First-principles data

surface-hydroxylated m-HfO₂(1̄11) (2.3 OH_t and 2.3 OH_br per nm²), Br atom (bonded to Br, and to Hf of the surface) of intact adsorbed Br2, coverage 0.76 per nm² by r2SCAN on r2SCAN+rVV10 geometries → ground-state partial charge on Br from Bader analysis 0.06 e